First-principles data

hafnon (HfSiO4), Sb dopant on a Hf site, charge 0, spin 1/2, about D2d symmetry, nucleus: O with 1 Si at 1.62 Å and 2 Hf at 2.11 to 2.27 Å, 4.54 Å from the atom with the most spin, mean of 4 alike | DD-PBE0 on HSE06 geometries (remark: this charge is never the stable one; the sign means little, as η is near 1) | eQV_zz/h at the ¹⁷O nucleus: -2.90 MHz
MgO, complex formed by an O-site vacancy and a Ti dopant on a Mg site, charge +1, spin 1/2, about C2v symmetry, nucleus: O with 5 Mg at 2.11 to 2.12 Å and 1 Ti at 2.13 Å, 2.13 Å from the atom with the most spin | PBEsol on HSE06 geometries (remark: the sign means little, as η is near 1) | eQV_zz/h at the ¹⁷O nucleus: 0.77 MHz
α-quartz SiO2 (space group P3_221, trigonal), Tc dopant on a Si site, charge 0, spin 1/2, about C2 symmetry, nucleus: O with 2 Si at 1.61 to 1.62 Å, 3.44 Å from the atom with the most spin, mean of 2 alike | r²SCAN on HSE06 geometries (remark: the ground state is unsure) | eQV_zz/h at the ¹⁷O nucleus: -5.10 MHz | N↑ − N↓ in the atom's Voronoi cell: 0.000 electrons
α-Al2O3, complex formed by the Cu interstitial and a Ga dopant on an Al site, charge +2, spin 1/2, about C1 symmetry, nucleus: O with 1 Cu at 1.91 Å and 4 Al at 1.91 to 2.09 Å, 1.91 Å from the atom with the most spin | r²SCAN on HSE06 geometries | eQV_zz/h at the ¹⁷O nucleus: 2.64 MHz | N↑ − N↓ in the atom's Voronoi cell: 0.102 electrons
bixbyite In2O3 (space group Ia-3, cubic), complex formed by a native O interstitial and a Ti dopant on an In site, charge +2, spin 1/2, on the In site with 6 O at a mean 2.19 Å, about C1 symmetry, nucleus: O with 1 O at 1.31 Å, 1 Ti at 2.13 Å and 1 In at 2.27 Å, part of the defect and with the most spin | PBEsol on HSE06 geometries (remark: the sign means little, as η is near 1) | eQV_zz/h at the ¹⁷O nucleus: -12.9 MHz
monoclinic ZrO2 (space group P2_1/c, monoclinic), complex formed by the H interstitial and an Y dopant on a Zr site, charge +1, spin 1/2, about C1 symmetry, nucleus: O with 2 Zr at 2.03 to 2.10 Å and 1 Y at 2.16 Å, 2.74 Å from the atom with the most spin | PBEsol on HSE06 geometries (remark: a lower, rearranged state exists; the sign means little, as η is near 1) | eQV_zz/h at the ¹⁷O nucleus: 1.18 MHz
rutile TiO2 (space group P4_2/mnm, tetragonal), Co dopant on a Ti site, charge 0, spin 1/2, about C1 symmetry, nucleus: O with 3 Ti at 1.92 to 2.01 Å, 4.05 Å from the atom with the most spin | hybrid DFT (HSE06) (remark: a lower, rearranged state exists; the sign means little, as η is near 1) | eQV_zz/h at the ¹⁷O nucleus: 1.70 MHz | nuclear quadrupole coupling asymmetry η: 0.94
tetragonal rutile SnO2, Cr dopant on a Sn site, charge +2, spin 1, about C2v symmetry, nucleus: O with 1 Cr at 1.88 Å and 2 Sn at 2.13 to 2.16 Å, 1.88 Å from the atom with the most spin, mean of 4 alike | PBEsol on HSE06 geometries (remark: the sign means little, as η is near 1) | eQV_zz/h at the ¹⁷O nucleus: 3.71 MHz
wurtzite ZnO (space group P63mc), Ag on Zn's site next to N on O's site, charge +2, spin 1, about Cs symmetry, nucleus: O with 4 Zn at 1.91 to 2.06 Å, 4.68 Å from the atom with the most spin | DD-PBE0 on HSE06 geometries (remark: the sign means little, as η is near 1) | eQV_zz/h at the ¹⁷O nucleus: 1.32 MHz
monoclinic HfO2 (space group P21/c), Ca on Hf's site next to W on Hf's site, charge -1, spin 1/2, about C1 symmetry, nucleus: O with 1 W at 2.14 Å and 3 Hf at 2.16 to 2.26 Å, 2.14 Å from the atom with the most spin | r²SCAN on HSE06 geometries | eQV_zz/h at the ¹⁷O nucleus: -2.02 MHz | N↑ − N↓ in the atom's Voronoi cell: 0.031 electrons
monoclinic Ga2O3, complex formed by an In dopant on a Ga site and a Fe dopant on a Ga site, charge +1, spin 2, on the Ga site with 6 O at a mean 2.00 Å and the Ga site with 6 O at a mean 2.00 Å, about C1 symmetry, nucleus: O with 3 Ga at 1.86 to 2.07 Å and 1 Fe at 2.10 Å, 2.1 Å from the atom with the most spin | r²SCAN on HSE06 geometries (remark: the ground state is unsure) | eQV_zz/h at the ¹⁷O nucleus: -2.33 MHz | N↑ − N↓ in the atom's Voronoi cell: 0.106 electrons
ZrHfO4 (space group Pc, monoclinic), complex formed by an Y dopant on a Zr site and a Ga dopant on a Hf site, polar orthorhombic phase, Hf and Zr in alternate (001) planes, charge -1, spin 1/2, about C1 symmetry, nucleus: O with 2 Hf at 2.03 to 2.23 Å and 1 Zr at 2.18 Å, 2.51 Å from the atom with the most spin | DD-PBE0 on HSE06 geometries (remark: this charge is never the stable one; the sign means little, as η is near 1) | eQV_zz/h at the ¹⁷O nucleus: 1.93 MHz